Computed values

TiZrPb2O6 (Pmm2) | GGA-PBE | formation energy: -2.41 eV/atom
Al5Ni2IrRu (Pmm2) | GGA-PBEsol | net magnetization: 0.10 Bohr magnetons per atom